First-principles data

formula & space group & functional & mean bond length at the Cd site for 12-fold coordination [angstrom] \\
\hline
Ag4Sc4Cd3InAl4 & Immm & r2SCAN & 3.004 \\